Simulation summary

DFT-r2SCAN run on RuAgZn in No. 129 finished: states at the Fermi level per eV per atom of its element (Ru 4d) = 0.91, states at the Fermi level per eV per atom of its element (Ag 4d) = 0.035, states at the Fermi level per eV per atom of its element (Zn 3d) = 0.014